Computed values

rev-vdW-DF2 run on O₂ adsorbed on the (0001) surface of ruthenium precovered with 1.3 hfac per nm², 1.59 nm² cell, hfac: hexafluoroacetylacetonate (remark: an adsorbed state may be short-lived; it may split as it lands) finished: shortest O–Ru bond length between adsorbate and surface = 1.94 Å, internal O-O bond length of the adsorbate = 1.49 Å